Simulation summary

r2SCAN predicts that Ir on Si's site in β-Si3N4 (P63/m) (net spin 0 μB at charge +1 and 1 μB at charge 0) (remark: such barriers missed their lab check, and real ones can be far lower) has a classical capture barrier from the configuration-coordinate curves (hole capture at charge 0) of 0.11 eV and a Marcus capture barrier (hole capture at charge 0) of 0.08 eV.